With DFT-r2SCAN, we obtain for Pt4Pd2Rh3 (C2/m) a plasma frequency of 5.78 eV, an rms electron group velocity at E_F of 4.13 ×10⁵ m/s, an electrical resistivity times electron MFP of 7.11 ×10⁻¹⁶ Ω m², a min. plasma freq. of 5.31 eV, a largest intraband plasma frequency of 6.16 eV and a product of bulk resistivity and mean free path (ρ_0λ) along the optimal axis of 6.37 ×10⁻¹⁶ Ω m².
Calculations on BaTi4S8 (R-3m) with DFT-r2SCAN yield a plasma frequency of 2.39 eV, an rms electron group velocity at E_F of 3.47 ×10⁵ m/s, an electrical resistivity times electron MFP of 30.6 ×10⁻¹⁶ Ω m², a min. plasma freq. of 0.44 eV, a largest intraband plasma frequency of 2.91 eV and a product of bulk resistivity and mean free path (ρ_0λ) along the optimal axis of 20.7 ×10⁻¹⁶ Ω m².
Calculations on GaPt9Mg2 (P4/mmm) with DFT-r2SCAN yield a plasma frequency of 5.11 eV, an rms electron group velocity at E_F of 4.36 ×10⁵ m/s, an electrical resistivity times electron MFP of 9.02 ×10⁻¹⁶ Ω m², a min. plasma freq. of 4.47 eV, a largest intraband plasma frequency of 5.41 eV and a product of bulk resistivity and mean free path (ρ_0λ) along the optimal axis of 8.03 ×10⁻¹⁶ Ω m².
Calculations on InRhHo (P-62m) with DFT-r2SCAN yield a plasma frequency of 3.40 eV, an rms electron group velocity at E_F of 4.04 ×10⁵ m/s, an electrical resistivity times electron MFP of 18.5 ×10⁻¹⁶ Ω m², a min. plasma freq. of 2.91 eV, a largest intraband plasma frequency of 4.22 eV and a product of bulk resistivity and mean free path (ρ_0λ) along the optimal axis of 12.2 ×10⁻¹⁶ Ω m².
In the lab, Be13U (Fm-3c) shows a plasma energy of 5.9 eV (free-carrier plasma energy, reflectivity). Calculations on Be13U (Fm-3c) with DFT-r2SCAN yield a plasma frequency of 2.29 eV, an rms electron group velocity at E_F of 3.11 ×10⁵ m/s and an electrical resistivity times electron MFP of 31.7 ×10⁻¹⁶ Ω m².
Calculations on Sc7Si2Te2 (Imm2) with DFT-r2SCAN yield a plasma frequency of 1.25 eV, an rms electron group velocity at E_F of 1.55 ×10⁵ m/s, an electrical resistivity times electron MFP of 54.9 ×10⁻¹⁶ Ω m², a min. plasma freq. of 1.00 eV, a largest intraband plasma frequency of 1.46 eV and a product of bulk resistivity and mean free path (ρ_0λ) along the optimal axis of 45.4 ×10⁻¹⁶ Ω m².
Calculations on BiSnAu2Ba (I-4m2) with r2SCAN+rVV10 yield a plasma frequency of 4.04 eV, an rms electron group velocity at E_F of 6.71 ×10⁵ m/s, an electrical resistivity times electron MFP of 21.6 ×10⁻¹⁶ Ω m², a min. plasma freq. of 3.25 eV, a largest intraband plasma frequency of 4.38 eV and a product of bulk resistivity and mean free path (ρ_0λ) along the optimal axis of 18.4 ×10⁻¹⁶ Ω m².
Calculations on Nb3TiC4 (Cmmm) with DFT-r2SCAN yield a plasma frequency of 6.29 eV, an rms electron group velocity at E_F of 7.06 ×10⁵ m/s, an electrical resistivity times electron MFP of 9.13 ×10⁻¹⁶ Ω m², a min. plasma freq. of 6.21 eV, a largest intraband plasma frequency of 6.35 eV and a product of bulk resistivity and mean free path (ρ_0λ) along the optimal axis of 8.95 ×10⁻¹⁶ Ω m².
Calculations on Al4TiSc3 (P4/mmm) with DFT-r2SCAN yield a plasma frequency of 2.89 eV, an rms electron group velocity at E_F of 4.19 ×10⁵ m/s, an electrical resistivity times electron MFP of 25.8 ×10⁻¹⁶ Ω m², a min. plasma freq. of 2.73 eV, a largest intraband plasma frequency of 2.96 eV and a product of bulk resistivity and mean free path (ρ_0λ) along the optimal axis of 24.5 ×10⁻¹⁶ Ω m².
Calculations on SnFe3 (Pmmn) with DFT-r2SCAN yield a plasma frequency of 5.10 eV, an rms electron group velocity at E_F of 5.56 ×10⁵ m/s, an electrical resistivity times electron MFP of 13.9 ×10⁻¹⁶ Ω m², a min. plasma freq. of 4.75 eV, a largest intraband plasma frequency of 5.57 eV and a product of bulk resistivity and mean free path (ρ_0λ) along the optimal axis of 11.6 ×10⁻¹⁶ Ω m².
With DFT-r2SCAN, we obtain for Al7Pd4Ba3 (C2/m) a plasma frequency of 3.23 eV, an rms electron group velocity at E_F of 4.31 ×10⁵ m/s, an electrical resistivity times electron MFP of 22.2 ×10⁻¹⁶ Ω m², a min. plasma freq. of 2.03 eV, a largest intraband plasma frequency of 4.29 eV and a product of bulk resistivity and mean free path (ρ_0λ) along the optimal axis of 13.3 ×10⁻¹⁶ Ω m².
With DFT-r2SCAN, we obtain for GaCuZr (Imm2) a plasma frequency of 3.84 eV, an rms electron group velocity at E_F of 4.17 ×10⁵ m/s, an electrical resistivity times electron MFP of 14.6 ×10⁻¹⁶ Ω m², a min. plasma freq. of 3.09 eV, a largest intraband plasma frequency of 4.33 eV and a product of bulk resistivity and mean free path (ρ_0λ) along the optimal axis of 11.0 ×10⁻¹⁶ Ω m².